Calculated properties

slab model of the monoclinic HfO$_2$ (011) surface (P21/c, free-standing, 8 cation layers), after adsorption of 1 NH$_3$ per 37 Å² on each of the two surfaces / one-shot HSE06 on r2SCAN+rVV10 orbitals and geometries (remark: not checked against measurements; sensitive to the arrangement of H; the k-mesh can miss a band edge) / electron affinity from the bulk CBM, averaged over both surfaces 1.15 eV
corundum (alumina), $\mathrm{Pb_{Al}}$ center / DD-RSH-CAM (remark: spin-orbit coupling matters here, and is left out; a charge may not be stable; the host's gap may be too wide; this method missed its lab check) / trap level E$_t$ − E$_v$ (+1/0) 5.53 eV / trap depth E$_c$ − E$_t$ (+1/0) 4.45 eV / trap level E$_t$ − E$_v$ (0/-1) 5.62 eV / trap depth E$_c$ − E$_t$ (0/-1) 4.36 eV
gaseous LuBr2⁻, singlet, anion of: lutetium dibromide / ωB97X-D3(BJ) / vibrational zero-point energy 0.026 eV
amorphous InGaZnO4, O atom (neighbours Zn at 1.94 Å (which has 4 O), In at 2.07 Å (6 O), In at 2.18 Å (6 O), In at 2.34 Å (6 O); 3.59 Å from the defect) at an O vacancy (charge +2; the missing O was bonded to 2 Ga and 1 Zn; nearest metals Zn at 1.9 Å, Ga at 2.1 Å, Ga at 2.7 Å, In at 3.6 Å and Ga at 3.8 Å) / r²SCAN (remark: not checked against measurements; a learned potential made the glass; includes a lasting rearrangement of the glass; without the cell's charged background, about 0.2 eV higher per unit of positive charge; with the core hole its sign may differ) / O 1s BE shift (initial state only) vs. mean O BE of the defect-free film -0.43 eV / initial-state contribution to the O 1s binding energy shift, referenced to the same atom with no defect present -0.73 eV
CH$_3$N(C)CCHN(CH$_2$)CH$_2$ on Ni-terminated delta-Ni$_2$Si(100) (axes b < a < c) / rev-vdW-DF2 / net QTAIM charge on the adsorbate -1.18 e / work function shift on adsorption at 1 adsorbate per 1.05 nm² -1.01 eV / maximum harmonic vibrational wavenumber of the adsorbate 3064 cm^-1
gas-phase ion-pair formation e⁻ + RhMe(CO)2 → RhMe(CO)⁻ + CO⁺ + e⁻ / B2GP-PLYP-D3(BJ)//ωB97X-D3(BJ) (remark: not checked against measurements) / thermochemical reaction threshold ΔE(0 K) 14.13 eV
gas-phase reaction between RuOF$_4$ and NH$_3$ yielding the addition product Ru(NH$_2$)(OH)F$_4$ / transition-state theory with Eckart tunneling on PBE0-D3(BJ)//ωB97X-D3(BJ) (remark: not checked against measurements; spin-contaminated; needs a change of spin, so may be far slower; may be far slower at low pressure) / log₁₀ k$_∞$ at 100 °C (triplet PES, k$_∞$ in cm³ molec⁻¹ s⁻¹) -22.4 / log₁₀ k$_∞$ at 200 °C (triplet PES, k$_∞$ in cm³ molec⁻¹ s⁻¹) -20.5 / log₁₀ k$_∞$ at 300 °C (triplet PES, k$_∞$ in cm³ molec⁻¹ s⁻¹) -19.1 / log₁₀ k$_∞$ at 400 °C (triplet PES, k$_∞$ in cm³ molec⁻¹ s⁻¹) -18.1
SiMe3(OMe) adsorbed on Mo(110), with half a layer of O in threefold hollows (2×1), intact molecule, surface coverage 0.89 nm^-2 / r2SCAN+rVV10 (remark: at best metastable, as a reacted form is lower in r2SCAN+rVV10) / shortest bond from adsorbate O to surface Mo 2.47 Å / largest Si-O bond length change upon adsorption 0.076 Å / largest C-O bond length change upon adsorption 0.031 Å / largest C-H bond length change upon adsorption 0.012 Å
Si(110), with one F on each top Si atom, etch step (*Si)SiF3 → *SiF + SiF2(g) (SiF2 leaving; once the site has reacted with 2 F2), 1.25 nm² cell / transition-state theory on HSE06-D3(BJ)//r2SCAN+rVV10 with a CCSD(T) cluster correction (remark: r2SCAN+rVV10 missed its lab check on barriers) / base-10 logarithm of the rate constant k (s⁻¹) for crossing the activation barrier at 25 °C -15.6 / base-10 logarithm of the rate constant k (s⁻¹) for crossing the activation barrier at 250 °C -3.3 / base-10 logarithm of the rate constant k (s⁻¹) for crossing the activation barrier at 600 °C 3.3
indium phosphide (InP) in No. 216, constant hydrostatic P = −2 GPa, tension ∥ [100], other σ$_{ij}$ relaxed, σ and ε referenced to the state under P alone / RPBE (remark: not checked against measurements) / ideal tensile strength σ$_{ideal}$ at the first Cauchy stress maximum 13.9 GPa / engineering tensile strain at peak stress 35 %
bare Rh(111), reaction H2 → H* + H*, 0.99 nm² cell, gas at 10 Pa / transition-state theory on optB88-vdW//r2SCAN+rVV10 (remark: r2SCAN+rVV10 missed its lab check on barriers; assumes that the H is carried off; its electronic state is in doubt; no saddle was found; r2SCAN+rVV10's magnetism here may be an artefact; the adsorbed molecule has a nearly broken bond) / common logarithm of the net per-site reaction rate in s⁻¹ at 150 °C, competition from other reactions ignored 5.3 / common logarithm of the net per-site reaction rate in s⁻¹ at 250 °C, competition from other reactions ignored 5.2 / common logarithm of the net per-site reaction rate in s⁻¹ at 350 °C, competition from other reactions ignored 5.2 / common logarithm of the net per-site reaction rate in s⁻¹ at 450 °C, competition from other reactions ignored 5.1
the reaction CH3I* → CH3* + I* on Mo/N-terminated β-Mo2N(001) / harmonic transition-state theory on RPBE//rev-vdW-DF2 / log₁₀ of the forward rate constant k$_f$ (s⁻¹) at 200 °C 9.8 / log₁₀ of the forward rate constant k$_f$ (s⁻¹) at 300 °C 10.4 / log₁₀ of the forward rate constant k$_f$ (s⁻¹) at 400 °C 10.8 / log10 of the backward rate constant in site⁻¹ s⁻¹ at 300 °C and unit coverages -3.6 / log10 of the reactive sticking probability at 300 °C -1.6
amorphous oxide of In and Ga in the atomic ratio 3:1, O atom (bonded to 2 In and 1 Ga at 1.83 to 2.18 Å), quenched structure 4, no defects / HSE06 on r2SCAN geometries (remark: such values missed their lab check; a learned potential made the glass) / NQCC C_Q for ¹⁷O 3.56 MHz
gas-phase ligand exchange WH2Cp2 + Al(CH3)2Cl → WHCp2Cl + AlH(CH3)2 / ωB97X-D3(BJ) / Δ$_r$S(298 K, 1 bar) 1.5 J/(mol K) / zero-point energy correction to the reaction enthalpy -3.3 kJ mol⁻¹
the gas-phase dissociative ionization e⁻ + ZrOBr → ZrO⁺ + Br + 2 e⁻ / ωB97M-V//ωB97X-D3(BJ) (remark: not checked against measurements) / thermochemical reaction threshold ΔE(0 K) 10.76 eV
m-ZrO$_2$($\bar{1}$11), clean before modification, with 3.0 O nm⁻² converted to 2 Br each, cell area 1.33 nm² / r2SCAN+rVV10 / E$_{HOMO}$ of the slab (vs. vacuum level) -7.06 eV / LUMO level of the slab relative to vacuum -4.14 eV
clean Ir(111) surface, surface Ir atom (bonded to 9 Ir, and to O of the adsorbate; level with the adsorbate-free surface's top heavy atom; one of 2 alike) beside intact adsorbed Si(OEt)4, adsorption density 0.98 nm⁻² / r2SCAN+rVV10 / minimum bond distance r$_{min}$(Ir–Ir) 2.69 Å / length of the longest iridium–iridium bond 2.74 Å / Ir(surface)-O(adsorbate) bond distance 2.42 Å
clean β-Si$_3$N$_4$(0001) surface, Cl atom (bonded to Si of the surface) of the adsorbed product of the step HfCl4 → HfCl3* + Cl*, adsorption density 0.67 nm⁻² / HSE06 ΔSCF on r2SCAN+rVV10 geometries (remark: not checked against measurements; the surface is metastable, as it has a lower form; the product may have lower forms) / Cl 2p3/2 XPS chemical shift referenced to the Cl atom bonded to Hf in the free HfCl$_4$ molecule -1.89 eV
amorphous SiO2 with 4.1 OH per nm², reaction OH* + pyrrole → NC4H4* + H2O, 1.45 nm² cell / optB88-vdW//r2SCAN+rVV10 (remark: r2SCAN+rVV10 missed its lab check on barriers; an approximate top, which may be no true saddle; one patch of a glass that a learned potential made; the adsorbed and transition states count from slightly different forms of the surface; the slab has a lower form) / reaction barrier from the adsorbed state 1.73 eV
two-atom system of uncharged Br and Te in free space, lowest electronic state located, positive if the negative end points away from Te / scalar-relativistic r2SCAN / μ(R = 2.2 Å) -0.03 D / μ(R = 2.4 Å) 0.67 D
an O vacancy near the interface of amorphous HfO2 on amorphous InGaZnO4, 2.6 Å into the amorphous InGaZnO4 from interface 2, total charge +1, reaction: H in the O vacancy → the vacancy + H on a nearby anion / r2SCAN + harmonic transition-state theory (remark: one path at one site in one model; only H's modes are counted; no tunnelling; not checked against measurements) / deuterium kinetic isotope effect (k$_H$/k$_D$) on the forward rate constant at 125 °C 1.8 / deuterium kinetic isotope effect (k$_H$/k$_D$) on the forward rate constant at 400 °C 1.6 / ratio of reverse rate constants for H and D, k$_r$(H)/k$_r$(D), at 125 °C 5.9 / ratio of reverse rate constants for H and D, k$_r$(H)/k$_r$(D), at 400 °C 2.9
ordered In$_{0.75}$Al$_{0.25}$As in No. 215, $\mathrm{O_{As}}$ center, ordered phase of the alloy / r2SCAN+rVV10 with HSE06 band edges (remark: spin-orbit coupling matters here, and is left out; this method missed its lab check) / trap level E$_t$ − E$_v$ (+1/-1) 0.75 eV / trap depth E$_c$ − E$_t$ (+1/-1) 0.28 eV
clean Cu(111) surface, reaction MoF6 → MoF5* + F*, supercell area of 0.88 nm² / r2SCAN+rVV10 / Bader charge of the reacting Cu atom at the transition state 0.23 e / Bader charge of the reacting Mo atom at the transition state 2.34 e / Bader charge of the reacting F atom at the transition state -0.71 e
B1 magnesium oxide, $\mathrm{Ca_{Mg}}$ center, μ$_i$ = μ$_i$(pure element) for every species / rev-vdW-DF2 with HSE06 band edges (remark: not checked against measurements) / formation energy ΔE$_f$ with the Fermi level at the center of the bandgap 0.53 eV / most stable charge state with the Fermi level at midgap 0.00 e
two-atom system of uncharged Li and Ru in free space, lowest-energy state found, separate α and β spatial orbitals / scalar-relativistic r2SCAN / 2M_S at R = 0.35 Å 1 / 2M_S at R = 0.4 Å 1 / 2M_S at R = 0.45 Å 1 / 2M_S at R = 0.5 Å 1 / 2M_S at R = 0.6 Å 1 / 2M_S at R = 0.7 Å 1
interstitial H near the interface of Al2O3 on As-terminated In0.5Ga0.5As(001), 1.3 Å into the In0.5Ga0.5As from interface 2, the lower As-terminated (001) face of In0.5Ga0.5As against Al2O3, bonded to 1 As at charge +1, bonded to 1 As at charge -1, Fermi level at the VBM of In0.5Ga0.5As, against H2 molecules / r²SCAN (remark: one site in one model; not checked against measurements) / E$_f$ (q = +1) -0.46 eV
gas-phase DEA reaction GaF(OH)$_2$ + e⁻ → Ga(OH)$_2$⁻ + F / B2GP-PLYP-D3(BJ)//ωB97X-D3(BJ) (remark: not checked against measurements) / thermochemical reaction threshold ΔE(0 K) 3.33 eV
F atom loss from gaseous SnF$_3$ to form SnF$_2$ / PBE0-D3(BJ)//ωB97X-D3(BJ) (remark: not checked against measurements) / BDE at 0 K 2.56 eV
gas-phase dissociative ionization e⁻ + Si(NMe2)(OH) → Si(OH) + NMe2⁺ + 2 e⁻ / B2GP-PLYP-D3(BJ)//ωB97X-D3(BJ) (remark: not checked against measurements; a ground state's spin is unsure; the ion is taken intact, though it has a lower isomer) / thermochemical reaction threshold ΔE(0 K) 12.82 eV
SiCl$_2$N(CH$_3$)$_2$(a) → SiClN(CH$_3$)$_2$(a) + Cl(a) step on the C49-TiSi$_2$(021) slab terminated by Si (bulk cell with a < c < b) / harmonic transition-state theory on optB88-vdW//rev-vdW-DF2 (remark: the same calculation in rev-vdW-DF2 missed its lab check on barriers; the barrier may be too low, as DFT didn't follow the whole path) / log₁₀ of the forward rate constant k$_f$ (s⁻¹) at 200 °C 10.7 / log₁₀ of the forward rate constant k$_f$ (s⁻¹) at 300 °C 11.0 / log₁₀ of the forward rate constant k$_f$ (s⁻¹) at 400 °C 11.2 / log10 of the backward rate constant in site⁻¹ s⁻¹ at 300 °C and unit coverages 6.0
amorphous InGaZnO_x (In/Ga/Zn molar ratio 1/3/2), O atom (bonded to 1 In, 2 Ga and 1 Zn at 1.89 to 2.30 Å), quenched structure 7, no defects / r2SCAN with semicore states (remark: such values missed their lab check; a learned potential made the glass; the sign means little, as η is near 1) / NQCC C_Q for ¹⁷O -1.69 MHz
an intermediate of the gas-phase ligand exchange Ni(CH2CHCH2)Cp + AlH3 → NiH(CH2CHCH2) + AlH2Cp, singlet, with both the old and the new bonds / ωB97X-D3(BJ) / molar entropy at 298 K and 1 bar referenced to the isolated reactants -150.9 J/(mol K) / bond length d_Ni–Al of the additional bond between the two reacting species 2.53 Å / MBO(Ni–Al) for the additional bond between reactants 1 and 2 0.28 / net charge of the first reactant fragment from Hirshfeld population analysis 0.13 e